First-principles data

crystal; space group; case; theory; remark; substitution energy [eV]
In2Al4As3Sb3; P3m1; Sn substituting for Sb (site 3 of 3), 1 in 12; LDA; doubtful: it includes the strain energy of another functional's geometry; 0.5
BaCaPtAl; R3m, no. 160; La dopant on a Ba site, site fraction 1/7; GGA-PBEsol; -; -0.1
ZnGePAs; I2₁2₁2₁, no. 24; Si dopant on a Ge site, site fraction 1/8; GGA-PBEsol; -; -0.3
TlTe; C2/c, no. 15; Bi dopant on a Tl site, site fraction 1/16; HSE; doubtful: the k-mesh, or the interpolation on it, may be too coarse; 0.4